Calculated properties

* BaSrTi2O6 (space group Pmm2), 1 + 1 superlattice: GGA-PBE mean distance from Sr to its 12 nearest neighbours 2.802 Å